RuIr₂CuAl₄ [P4mm] by PBEsol+SOC => D(E) averaged from about 0.2 eV below to about 0.2 eV above EF 0.242 states/eV per atom
ZrZnSi [P6̄m2] by r2SCAN => D(E) averaged from about 0.2 eV below to about 0.2 eV above EF 0.136 states/eV per atom, direction-averaged Drude plasma frequency 2.384 eV, ωp (basal plane) 2.280 eV, Drude ħω_p (c-axis component) 2.579 eV, ρ0λ averaged over transport directions 47.96 10⁻¹⁶ Ω m², in-plane ρλ product 51.46 10⁻¹⁶ Ω m²
InTe [Fm3̄m] by r2SCAN => D(E) averaged from about 0.2 eV below to about 0.2 eV above EF 0.485 states/eV per atom, mean carrier speed at the Fermi energy 9.345 10⁵ m/s
ZrZnAl2 [P4/mmm] by HISS => D(E) averaged from about 0.2 eV below to about 0.2 eV above EF 0.195 states/eV per atom
HfSnSe₄ [C2/m], at the lattice parameters of HfSnS₄ by r2SCAN+D3(BJ) => D(E) averaged from about 0.2 eV below to about 0.2 eV above EF 0.145 states/eV per atom
RhCd [P2₁3], at the lattice parameters of RhSn by r2SCAN => D(E) averaged from about 0.2 eV below to about 0.2 eV above EF 0.922 states/eV per atom
ScPb [Cmcm] by LAK => D(E) averaged from about 0.2 eV below to about 0.2 eV above EF 0.614 states/eV per atom, mean carrier speed at the Fermi energy 4.528 10⁵ m/s
La₂PdSn₃ [Cm] by WC => D(E) averaged from about 0.2 eV below to about 0.2 eV above EF 0.627 states/eV per atom
Al₃Ni₂ [Immm], +2% biaxial strain in (100), no Poisson relaxation by r2SCAN+rVV10 => D(E) averaged from about 0.2 eV below to about 0.2 eV above EF 0.426 states/eV per atom, elastic strain energy 10.55 meV atom⁻¹, ⟨σ∥⟩ (tension positive) 6.195 GPa
TiCo₂Pt [P4/mmm], -1.5% (001) biaxial strain by r2SCAN (remark: doubtful) => D(E) averaged from about 0.2 eV below to about 0.2 eV above EF 0.489 states/eV per atom, mean carrier speed at the Fermi energy 3.217 10⁵ m/s, near-EF spin polarization -89.26 %, maximum local spin moment 1.412 μ_B, elastic strain energy 6.730 meV atom⁻¹, ⟨σ∥⟩ (tension positive) -5.719 GPa
NbSi4C5 [I-4] by LAK => D(E) averaged from about 0.2 eV below to about 0.2 eV above EF 0.367 states/eV per atom
Ti2S3Te [P3m1] by r2SCAN+rVV10 => D(E) averaged from about 0.2 eV below to about 0.2 eV above EF 0.378 states/eV per atom, Hill shear modulus 19.16 GPa, VRH Young's modulus 48.88 GPa, elastic stiffness coefficient c11 119.2 GPa, elastic stiffness coefficient c12 28.62 GPa, elastic stiffness coefficient c13 11.11 GPa
B2 NiAl, under +4.5% shear between [001] and [110] by PBEsol => D(E) averaged from about 0.2 eV below to about 0.2 eV above EF 0.414 states/eV per atom, mean carrier speed at the Fermi energy 7.026 10⁵ m/s, elastic strain energy 10.03 meV atom⁻¹, shearing stress (τ) 6.007 GPa
ordered Sn₀.₅Ge₀.₄Si₀.₁ [R3m] by PBEsol => D(E) averaged from about 0.2 eV below to about 0.2 eV above EF 0.155 states/eV per atom
ordered Ga₀.₇₅Al₀.₂₅ [Pm3̄m] by LDA => D(E) averaged from about 0.2 eV below to about 0.2 eV above EF 0.413 states/eV per atom
SrMgGa₄ [P6̄m2] by HSE06 => D(E) averaged from about 0.2 eV below to about 0.2 eV above EF 0.222 states/eV per atom, Hill shear modulus 27.82 GPa, VRH Young's modulus 69.55 GPa, elastic stiffness coefficient c11 106.7 GPa, elastic stiffness coefficient c12 39.86 GPa, elastic stiffness coefficient c13 29.97 GPa